PBEsol predicts that wurtzite ZnO with Zr on 2.08% of the cation sites and compensating vacancies on 2.08% of the cation sites (stress-free, one quasi-random Zn46ZrO48 cell, uniform polarization reversal through the layered hexagonal structure) (remark: not checked against measurements) has a polarization switching barrier of 95.7 meV per formula unit, a ΔE(reversed − initial), same dopant site occupancy of 1.1 meV per formula unit and a ferroelectric polarization P<sub>s</sub> along c, half of the total reversal 2P_s of 79.9 μC/cm².

LDA gives polar Pca2₁ Hf<sub>0.75</sub>Zr<sub>0.25</sub>O<sub>2</sub> containing Gd on 6.25% of cation sites together with compensating O-site vacancies on 1.56% of O sites (stress-free, one quasi-random Hf23Zr7Gd2O63 cell, uniform polarization reversal with oxygen crossing the cation planes, through Pbcm) (remark: not checked against measurements) a polarization switching barrier of 150.1 meV per formula unit, a ΔE(reversed − initial), same dopant site occupancy of 2.3 meV per formula unit and a ferroelectric polarization P<sub>s</sub> along c, half of the total reversal 2P_s of 66.4 μC/cm².

PBEsol gives ferroelectric Pca21-phase ZrO<sub>2</sub> with uncompensated V_O (1.56% of O sites) ((111) film at 0% biaxial strain, Zr32O63 cell, uniform polarization reversal with the polar and spacer layers swapping roles) (remark: not checked against measurements) a polarization switching barrier of 41.7 meV per formula unit, a ΔE(reversed − initial), same dopant site occupancy of 7.0 meV per formula unit and a ferroelectric polarization P<sub>s</sub> along c, half of the total reversal 2P_s of 55.2 μC/cm².

r2SCAN predicts that Sr/Ta co-substituted Pca2₁ Hf<sub>0.5</sub>Zr<sub>0.5</sub>O<sub>2</sub> (Sr on 3.12% of cation sites, Ta on 6.25% of cation sites) (stress-free, one quasi-random Zr15Hf14Ta2SrO64 cell, lowest unconstrained path found for polarization reversal in 32 formula units) (remark: not checked against measurements) has a polarization switching barrier of 44.4 meV per formula unit.

r2SCAN gives polar orthorhombic ZrO<sub>2</sub> (space group Pca2_1) with 6.25% of the cations replaced by La and 3.12% of the anions replaced by F (stress-free, one quasi-random Zr30La2O62F2 cell, uniform polarization reversal with the polar and spacer layers swapping roles) (remark: not checked against measurements) a polarization switching barrier of 45.9 meV per formula unit, a ΔE(reversed − initial), same dopant site occupancy of 29.7 meV per formula unit and a ferroelectric polarization P<sub>s</sub> along c, half of the total reversal 2P_s of 45.8 μC/cm².

PBEsol gives wurtzite BeO (stress-free, uniform polarization reversal through the layered hexagonal structure) (remark: not checked against measurements; the saddle didn't fully converge) a polarization switching barrier of 297.5 meV per formula unit.

LDA predicts that polar Pca2₁ ZrO<sub>2</sub> containing Nd on 6.25% of cation sites together with compensating O-site vacancies on 1.56% of O sites ((001) film at +2% biaxial strain, one quasi-random Zr30Nd2O63 cell, uniform polarization reversal through the tetragonal structure) (remark: not checked against measurements; the tetragonal structure is distorted) has a polarization switching barrier of 39.4 meV per formula unit, a ΔE(reversed − initial), same dopant site occupancy of 23.6 meV per formula unit and a ferroelectric polarization P<sub>s</sub> along c, half of the total reversal 2P_s of 44.1 μC/cm².

r2SCAN+rVV10 predicts that polar Pca2₁ HfO<sub>2</sub> containing Er on 6.25% of cation sites together with compensating O-site vacancies on 1.56% of O sites ((001) film at +2% biaxial strain, one quasi-random Hf30Er2O63 cell, uniform polarization reversal through the tetragonal structure) (remark: not checked against measurements; the tetragonal structure is no minimum here, so the path may pass by others) has a polarization switching barrier of 58.8 meV per formula unit, a ΔE(reversed − initial), same dopant site occupancy of 14.2 meV per formula unit and a ferroelectric polarization P<sub>s</sub> along c, half of the total reversal 2P_s of 42.6 μC/cm².

r2SCAN predicts that Hf<sub>0.5</sub>Zr<sub>0.5</sub>O<sub>2</sub>:Ce (Pca2₁, Ce on 12.5% of cation sites) ((001) film at -2% biaxial strain, one quasi-random Hf14Zr14Ce4O64 cell, uniform polarization reversal with the polar and spacer layers swapping roles) (remark: not checked against measurements) has a polarization switching barrier of 40.9 meV per formula unit, a ΔE(reversed − initial), same dopant site occupancy of 6.7 meV per formula unit and a ferroelectric polarization P<sub>s</sub> along c, half of the total reversal 2P_s of 52.0 μC/cm².

r2SCAN predicts that polar orthorhombic Hf<sub>0.5</sub>Zr<sub>0.5</sub>O<sub>2</sub> (Pca2₁) with C on 1.56% of anion sites, charge-compensated by vacancies on 1.56% of O sites (stress-free, one quasi-random Hf16Zr16CO62 cell, uniform polarization reversal with oxygen crossing the cation planes, through Pbcm) (remark: not checked against measurements) has a polarization switching barrier of 184.8 meV per formula unit, a ΔE(reversed − initial), same dopant site occupancy of -3.9 meV per formula unit and a ferroelectric polarization P<sub>s</sub> along c, half of the total reversal 2P_s of 75.0 μC/cm².

LDA gives polar Pca2₁ HfO<sub>2</sub> containing Sc on 6.25% of cation sites together with compensating O-site vacancies on 1.56% of O sites ((111) film at +1% biaxial strain, one quasi-random Hf30Sc2O63 cell, uniform polarization reversal with oxygen crossing the cation planes, through Pbcm) (remark: not checked against measurements) a polarization switching barrier of 171.3 meV per formula unit, a ΔE(reversed − initial), same dopant site occupancy of -1.3 meV per formula unit and a ferroelectric polarization P<sub>s</sub> along c, half of the total reversal 2P_s of 68.0 μC/cm².

HSE06 on r2SCAN+rVV10 geometries predicts that polar Pca2₁ Hf<sub>0.5</sub>Zr<sub>0.5</sub>O<sub>2</sub> containing Eu on 6.25% of cation sites together with compensating O-site vacancies on 1.56% of O sites (stress-free, one quasi-random Hf15Zr15Eu2O63 cell, uniform polarization reversal through the tetragonal structure) (remark: not checked against measurements; the tetragonal structure is distorted) has a polarization switching barrier of 49.3 meV per formula unit.

PBEsol gives wurtzite AlN alloyed with Mg and Zr at 16.7% and 16.7% of the cation sites, respectively ((0001) film at +2% biaxial strain, one quasi-random Al32Mg8Zr8N48 cell, uniform polarization reversal through the layered hexagonal structure) (remark: not checked against measurements) a polarization switching barrier of 108.4 meV per formula unit, a ΔE(reversed − initial), same dopant site occupancy of -6.3 meV per formula unit and a ferroelectric polarization P<sub>s</sub> along c, half of the total reversal 2P_s of 99.0 μC/cm².

r2SCAN+rVV10 predicts that polar orthorhombic (Pca21) Hf0.75Zr0.25O2 with Ca on 6.25% of the cation sites and compensating vacancies on 3.12% of the O sites (stress-free, one quasi-random Hf23Zr7Ca2O62 cell, lowest unconstrained path found for polarization reversal in 32 formula units) (remark: not checked against measurements) has a polarization switching barrier of 26.1 meV per formula unit.

r2SCAN predicts that Al/W co-substituted Pca2₁ ZrO<sub>2</sub> (Al on 6.25% of cation sites, W on 3.12% of cation sites) (stress-free, one quasi-random Zr29Al2WO64 cell, lowest unconstrained path found for polarization reversal in 32 formula units) (remark: not checked against measurements) has a polarization switching barrier of 6.4 meV per formula unit.

r2SCAN predicts that polar orthorhombic (Pca21) HfO2 with In on 6.25% of the cation sites and compensating vacancies on 1.56% of the O sites ((111) film at +2% biaxial strain, one quasi-random Hf30In2O63 cell, lowest unconstrained path found for polarization reversal in 32 formula units) (remark: not checked against measurements) has a polarization switching barrier of 28.7 meV per formula unit.

PBEsol predicts that La/Nb co-substituted Pca2₁ ZrO<sub>2</sub> (La on 6.25% of cation sites, Nb on 6.25% of cation sites) ((001) film at -2% biaxial strain, one quasi-random Zr28La2Nb2O64 cell, uniform polarization reversal with the polar and spacer layers swapping roles) (remark: not checked against measurements) has a polarization switching barrier of 27.1 meV per formula unit, a ΔE(reversed − initial), same dopant site occupancy of -2.8 meV per formula unit and a ferroelectric polarization P<sub>s</sub> along c, half of the total reversal 2P_s of 58.0 μC/cm².

r2SCAN predicts that wurtzite GaN alloyed with Mg and Si at 16.7% and 16.7% of the cation sites, respectively ((0001) film at -2% biaxial strain, one quasi-random Ga32Mg8Si8N48 cell, uniform polarization reversal through the layered hexagonal structure) (remark: not checked against measurements) has a polarization switching barrier of 605.0 meV per formula unit, a ΔE(reversed − initial), same dopant site occupancy of 2.7 meV per formula unit and a ferroelectric polarization P<sub>s</sub> along c, half of the total reversal 2P_s of 142.3 μC/cm².

r2SCAN gives wurtzite AlN alloyed with Ca and Ti at 8.33% and 8.33% of the cation sites, respectively ((0001) film at 0% biaxial strain, one quasi-random Al40Ca4Ti4N48 cell, uniform polarization reversal through the layered hexagonal structure) (remark: not checked against measurements) a polarization switching barrier of 373.2 meV per formula unit, a ΔE(reversed − initial), same dopant site occupancy of 15.2 meV per formula unit and a ferroelectric polarization P<sub>s</sub> along c, half of the total reversal 2P_s of 126.7 μC/cm².

r2SCAN predicts that polar Pca2₁ HfO<sub>2</sub> containing Tb on 6.25% of cation sites together with compensating O-site vacancies on 1.56% of O sites (stress-free, one quasi-random Hf30Tb2O63 cell, uniform polarization reversal with oxygen crossing the cation planes, through Pbcm) (remark: not checked against measurements) has a polarization switching barrier of 172.8 meV per formula unit, a ΔE(reversed − initial), same dopant site occupancy of 3.7 meV per formula unit and a ferroelectric polarization P<sub>s</sub> along c, half of the total reversal 2P_s of 68.3 μC/cm².

r2SCAN gives zirconium-doped wurtzite Al<sub>0.75</sub>Sc<sub>0.25</sub>N (6.25% of the cation sites) with 2.08% compensating cation vacancies ((0001) film at +1% biaxial strain, one quasi-random Al32Sc12Zr3N48 cell, lowest unconstrained path found for polarization reversal in 48 formula units) (remark: not checked against measurements) a polarization switching barrier of 46.1 meV per formula unit.

r2SCAN gives wurtzite Al<sub>0.75</sub>Sc<sub>0.25</sub>N alloyed with Mg and Ti at 8.33% and 8.33% of the cation sites, respectively (stress-free, one quasi-random Al28Sc12Ti4Mg4N48 cell, lowest unconstrained path found for polarization reversal in 48 formula units) (remark: not checked against measurements) a polarization switching barrier of 54.3 meV per formula unit.

PBEsol predicts that Ba/W co-substituted Pca2₁ Hf<sub>0.5</sub>Zr<sub>0.5</sub>O<sub>2</sub> (Ba on 6.25% of cation sites, W on 6.25% of cation sites) (stress-free, one quasi-random Hf14Zr14Ba2W2O64 cell, uniform polarization reversal with the polar and spacer layers swapping roles) (remark: not checked against measurements) has a polarization switching barrier of 21.0 meV per formula unit, a ΔE(reversed − initial), same dopant site occupancy of -9.5 meV per formula unit and a ferroelectric polarization P<sub>s</sub> along c, half of the total reversal 2P_s of 51.2 μC/cm².

r2SCAN gives wurtzite Al<sub>0.67</sub>Sc<sub>0.33</sub>N alloyed with Mg and Si at 8.33% and 8.33% of the cation sites, respectively (stress-free, one quasi-random Al24Sc16Si4Mg4N48 cell, uniform polarization reversal through the layered hexagonal structure) (remark: not checked against measurements) a polarization switching barrier of 102.1 meV per formula unit, a ΔE(reversed − initial), same dopant site occupancy of 4.7 meV per formula unit and a ferroelectric polarization P<sub>s</sub> along c, half of the total reversal 2P_s of 111.1 μC/cm².

r2SCAN gives polar Pca2₁ HfO<sub>2</sub> containing Sr on 6.25% of cation sites together with compensating O-site vacancies on 3.12% of O sites ((001) film at +2% biaxial strain, one quasi-random Hf30Sr2O62 cell, uniform polarization reversal with oxygen crossing the cation planes, through Pbcm) (remark: not checked against measurements) a polarization switching barrier of 161.4 meV per formula unit, a ΔE(reversed − initial), same dopant site occupancy of 0.0 meV per formula unit and a ferroelectric polarization P<sub>s</sub> along c, half of the total reversal 2P_s of 68.4 μC/cm².

r2SCAN predicts that La/Mo co-substituted Pca2₁ ZrO<sub>2</sub> (La on 6.25% of cation sites, Mo on 3.12% of cation sites) (stress-free, one quasi-random Zr29La2MoO64 cell, lowest unconstrained path found for polarization reversal in 32 formula units) (remark: not checked against measurements) has a polarization switching barrier of 10.5 meV per formula unit.

r2SCAN+rVV10 gives polar orthorhombic (Pca21) Hf0.5Zr0.5O2 with Mg on 3.12% of the cation sites, compensating vacancies on 1.56% of the O sites and uncompensated vacancies on 1.56% of the O sites (stress-free, one quasi-random Zr16Hf15MgO62 cell, uniform polarization reversal through the tetragonal structure) (remark: not checked against measurements) a polarization switching barrier of 52.3 meV per formula unit, a ΔE(reversed − initial), same dopant site occupancy of 14.3 meV per formula unit and a ferroelectric polarization P<sub>s</sub> along c, half of the total reversal 2P_s of 50.0 μC/cm².

r2SCAN+rVV10 gives silicon-doped wurtzite AlN (6.25% of the cation sites) with 2.08% compensating cation vacancies ((0001) film at -3% biaxial strain, one quasi-random Al44Si3N48 cell, uniform polarization reversal through the layered hexagonal structure) (remark: not checked against measurements) a polarization switching barrier of 638.6 meV per formula unit, a ΔE(reversed − initial), same dopant site occupancy of -0.2 meV per formula unit and a ferroelectric polarization P<sub>s</sub> along c, half of the total reversal 2P_s of 151.5 μC/cm².

LDA predicts that wurtzite AlN alloyed with Be and Sn at 4.17% and 4.17% of the cation sites, respectively (stress-free, one quasi-random Al44Be2Sn2N48 cell, uniform polarization reversal through the layered hexagonal structure) (remark: not checked against measurements) has a polarization switching barrier of 214.6 meV per formula unit, a ΔE(reversed − initial), same dopant site occupancy of 1.6 meV per formula unit and a ferroelectric polarization P<sub>s</sub> along c, half of the total reversal 2P_s of 135.9 μC/cm².

r2SCAN+rVV10 predicts that ferroelectric Pca21-phase Hf<sub>0.75</sub>Zr<sub>0.25</sub>O<sub>2</sub> with uncompensated V_O (6.25% of O sites) (stress-free, one quasi-random Hf24Zr8O60 cell, lowest unconstrained path found for polarization reversal in 32 formula units) (remark: not checked against measurements; the saddle is unconfirmed; a path that begins at a vacancy wasn't tried) has a polarization switching barrier of 59.2 meV per formula unit.

LDA predicts that polar Pca2₁ Hf<sub>0.5</sub>Zr<sub>0.5</sub>O<sub>2</sub> containing Sr on 3.12% of cation sites together with compensating O-site vacancies on 1.56% of O sites ((111) film at 0% biaxial strain, one quasi-random Zr16Hf15SrO63 cell, lowest unconstrained path found for polarization reversal in 32 formula units) (remark: not checked against measurements) has a polarization switching barrier of 39.9 meV per formula unit.

LDA predicts that HfO<sub>2</sub>:Sn (Pca2₁, Sn on 6.25% of cation sites) ((111) film at -2% biaxial strain, one quasi-random Hf30Sn2O64 cell, uniform polarization reversal with oxygen crossing the cation planes, through Pbcm) (remark: not checked against measurements) has a polarization switching barrier of 140.7 meV per formula unit, a ΔE(reversed − initial), same dopant site occupancy of -3.1 meV per formula unit and a ferroelectric polarization P<sub>s</sub> along c, half of the total reversal 2P_s of 66.8 μC/cm².